Calculated properties

LAK with a full core hole on r2SCAN geometries gives an O atom (of a hydroxyl; neighbours Ga at 1.86 Å (which has 4 O), In at 2.09 Å (6 O); H at 1.034 Å; 1.03 Å from the defect) at interstitial H (charge +1; as a hydroxyl; nearest metals Ga at 2.5 Å, Ga at 2.5 Å, In at 2.6 Å, Ga at 2.7 Å and In at 3.1 Å) in amorphous In-Ga-Zn oxide (In:Ga:Zn = 2:2:1) (1 eV broadening, energy scale calibrated to ZnO's measured peak) (remark: not checked against measurements; a learned potential made the glass) an O K-edge σ_abs at peak 1 of 4 of 0.68 Mb, a maximum cross-section σ_max of O K-edge absorption peak 2 of 4 of 0.90 Mb, a photoabsorption cross-section σ at the 3rd of 4 O K-edge peaks of 1.37 Mb and a maximum cross-section of the 4th of 4 peaks in the O K-edge absorption spectrum of 0.62 Mb. r2SCAN with a full core hole gives an O atom (neighbours In at 2.04 Å (which has 4 O), In at 2.13 Å (5 O), In at 2.16 Å (6 O)) in low-density amorphous structure of InGaZnO4 at 5.53 grams per cubic centimetre (defect-free, quenched sample 7, 1 eV broadening, energy scale calibrated to ZnO's measured peak) (remark: not checked against measurements; a learned potential made the glass) an O K-edge σ_abs at peak 1 of 6 of 0.81 Mb, a maximum cross-section σ_max of O K-edge absorption peak 2 of 6 of 0.71 Mb, a photoabsorption cross-section σ at the 3rd of 6 O K-edge peaks of 0.68 Mb, a maximum cross-section of the 4th of 6 peaks in the O K-edge absorption spectrum of 0.68 Mb, a maximum cross-section of the 5th of 6 peaks in the O K-edge absorption spectrum of 0.44 Mb and a maximum cross-section of the 6th of 6 peaks in the O K-edge absorption spectrum of 0.47 Mb.